Formula  Functional  Remark  Thermochemical threshold at 0 K [eV]
electron-attachment-induced fragmentation of vapor-phase RuF₃(NH₂) into RuF₂(NH₂)⁻ and neutral F  CCSD(T)//ωB97X-D3(BJ)  not checked against measurements; a ground state's spin is unsure  1.46
gas-phase dissociative electron attachment e⁻ + AlBr3(OMe2) → AlBr2(OMe2)⁻ + Br  PBE0-D3(BJ)//ωB97X-D3(BJ)  not checked against measurements  2.85
gas-phase dissociative ionization e⁻ + GaH2(OtBu) → GaH(OtBu) + H⁺ + 2 e⁻  CCSD(T)//ωB97X-D3(BJ)  not checked against measurements  16.98
electron ionization of gaseous CoCl₂(NH₂) with neutral loss of CoCl₂ to leave NH₂⁺ and 2 free electrons  B2GP-PLYP-D3(BJ)//ωB97X-D3(BJ)  not checked against measurements; an electronic state is unsure  12.09